Formula & Space group & System & Theory & Remark & Result \\
\hline
sinoite (disilicon dinitride oxide) & - & phosphorus–phosphorus complex (P$_{\mathrm{Si}}$–P$_{\mathrm{Si}}$), charge 0, C1 symmetry, atom: the defect's P, with 3 N and 1 O as neighbours & r2SCAN meta-GGA & - & on-site force constant along the stiffest axis (all other atoms fixed) 71.6 eV/Å²; self-force constant along the middle principal axis with the rest of the lattice frozen 45.8 eV/Å²; on-site IFC (softest axis, other atoms fixed) 40.3 eV/Å² \\
HfSiO4 & I41/amd & Si on Hf's site next to Si on Hf's site, charge +2, C1 symmetry, atom: the other of the defect's two Si, with 4 O as neighbours & r2SCAN meta-GGA & further local modes may be missing & on-site force constant along the stiffest axis (all other atoms fixed) 57.9 eV/Å²; self-force constant along the middle principal axis with the rest of the lattice frozen 43.1 eV/Å²; on-site IFC (softest axis, other atoms fixed) 32.2 eV/Å² \\
4H-carborundum & - & scandium–oxygen complex (Sc$_{\mathrm{Si}}$–O$_{\mathrm{C}}$), 4H polytype, charge -1, Cs symmetry, atom: the defect's O, with 2 Si and 1 Sc as neighbours & r2SCAN meta-GGA & - & on-site force constant along the stiffest axis (all other atoms fixed) 36.6 eV/Å²; self-force constant along the middle principal axis with the rest of the lattice frozen 17.4 eV/Å²; on-site IFC (softest axis, other atoms fixed) 6.46 eV/Å² \\
zinc-blende ZnTe & - & hydrogen–hydrogen complex (H$_{\mathrm{i}}$–H$_{\mathrm{i}}$), charge 0, nearly D2d symmetry, atom: one of the defect's two H, with 1 H as neighbours & r2SCAN meta-GGA & - & on-site force constant along the stiffest axis (all other atoms fixed) 33.7 eV/Å²; self-force constant along the middle principal axis with the rest of the lattice frozen 0.86 eV/Å²; on-site IFC (softest axis, other atoms fixed) 0.44 eV/Å²; decrease in harmonic zero-point energy on replacing hydrogen with deuterium 54 meV \\